## Cs3BiO3 in P2_13
r2SCAN and r2SCAN+rVV10 results
remark: signs depend on the cell's orientation
lattice-mediated part of the Pockels coefficient r41: -0.30 pm/V

## BaGa4O7 in P6_3/m, temperature: 300 K
r2SCAN results
phonon frequency at 50% of cumulative κ_lat (grain size 100 nm): 71 1/cm
phonon frequency at 90% of cumulative κ_lat (grain size 100 nm): 255 1/cm

## strontium hexafluorogermanate in R-3, p-type transport
HSE06+SOC results
remark: The holes are so heavy that they may hop rather than move in bands, which the calculation assumes
Seebeck coefficient α for a doping density of 1e+18/cm³ at 600 K: 900 μV/K
Seebeck coefficient α for a doping density of 1e+19/cm³ at 600 K: 702 μV/K
Seebeck coefficient α for a doping density of 1e+20/cm³ at 600 K: 504 μV/K
Seebeck coefficient α for a doping density of 1e+21/cm³ at 600 K: 306 μV/K

## AsSeS in P2_1
r2SCAN results
remark: signs depend on the cell's orientation
second-order NLO tensor element d16: 15.7 pm/V
second-order NLO tensor element d14: -10.0 pm/V
second-order NLO tensor element d23: 5.20 pm/V
second-order NLO tensor element d22: -1.91 pm/V

## Si3C in P-4m2, p-type transport
r2SCAN+SOC results
remark: The undoped crystal's own electrons and holes change the coefficient by 10 μV/K or more up to 10²⁰ per cm³ at 300 K, up to 10²¹ at 600 K and up to 10²¹ at 900 K, and the second set's often at heavier doping and lower temperature too. Those values hang on the overlap, and on giving electrons and holes the same relaxation time. r2SCAN can close a real gap. HSE06 gives these bands no gap
Seebeck coefficient α for a doping density of 1e+18/cm³ at 900 K: 50 μV/K
Seebeck coefficient α for a doping density of 1e+19/cm³ at 900 K: 51 μV/K
Seebeck coefficient α for a doping density of 1e+20/cm³ at 900 K: 62 μV/K
Seebeck coefficient α for a doping density of 1e+21/cm³ at 900 K: 104 μV/K

## AlWO4 in Cmmm
PBEsol+U results
total (electronic + ionic) dielectric constant: 22

## AgCd2AlO4 in I-42m
HSE06+SOC results
number density of carriers of each sign without doping at 900 K: 3.5e+16 per cm³

## Au2Ga2Se3S in C2, temperature: 300 K
r2SCAN results
50% quantile of the κL-weighted phonon frequency distribution: 20 1/cm
90% quantile of the κL-weighted phonon frequency distribution: 99 1/cm

## Sr2PtTiO6 in I4/m, holes
r2SCAN+SOC results
remark: The undoped crystal's own electrons and holes change the coefficient by 10 μV/K or more up to 10¹⁸ per cm³ at 900 K, and the second set's often at heavier doping and lower temperature too. Those values hang on the gap, and on giving electrons and holes the same relaxation time. r2SCAN usually makes a gap too narrow. HSE06 gives these bands a gap of 2.48 eV
Seebeck coefficient α for a doping density of 1e+18/cm³ at 300 K: 699 μV/K
Seebeck coefficient α for a doping density of 1e+19/cm³ at 300 K: 501 μV/K
Seebeck coefficient α for a doping density of 1e+20/cm³ at 300 K: 310 μV/K
Seebeck coefficient α for a doping density of 1e+21/cm³ at 300 K: 141 μV/K

## RbIn(SeO3)2 in Pnma
r2SCAN results
remark: without LO-TO splitting
ω_max(Γ): 846 1/cm

## Cd2SnGeAs4 in I-4, holes
r2SCAN+SOC results
remark: The undoped crystal's own electrons and holes change the coefficient by 10 μV/K or more up to 10¹⁸ per cm³ at 300 K, up to 10¹⁹ at 600 K and up to 10²⁰ at 900 K, and the second set's often at heavier doping and lower temperature too. Those values, of which some even have their sign reversed, hang on the gap, and on giving electrons and holes the same relaxation time. r2SCAN usually makes a gap too narrow. HSE06 gives these bands a gap of 0.39 eV
peak thermoelectric power factor per relaxation time at 300 K: 7.5 ×10¹⁰ W/(m K² s)
peak thermoelectric power factor per relaxation time at 600 K: 27 ×10¹⁰ W/(m K² s)
peak thermoelectric power factor per relaxation time at 900 K: 49 ×10¹⁰ W/(m K² s)

## Ca4SiN4 in P21/c
r2SCAN results
remark: without LO-TO splitting
ω_max(Γ): 776 1/cm

## Ga8SbAs7 in F-43m, p-type transport
HSE06+SOC results
Seebeck coefficient α for a doping density of 1e+18/cm³ at 900 K: 566 μV/K
Seebeck coefficient α for a doping density of 1e+19/cm³ at 900 K: 397 μV/K
Seebeck coefficient α for a doping density of 1e+20/cm³ at 900 K: 216 μV/K
Seebeck coefficient α for a doping density of 1e+21/cm³ at 900 K: 89 μV/K

## Ba2BN2F in Pnma
r2SCAN results
V/N: 20 Å^3/atom

## AgFeF5 in C2/c
r2SCAN+U results
remark: without LO-TO splitting
ω_max(Γ): 585 1/cm

## beta-plumbic oxide in P4_2/mnm
HSE06+SOC results
number density of carriers of each sign without doping at 300 K: 3.4e+18 per cm³
number density of carriers of each sign without doping at 600 K: 1.5e+19 per cm³
number density of carriers of each sign without doping at 900 K: 3.3e+19 per cm³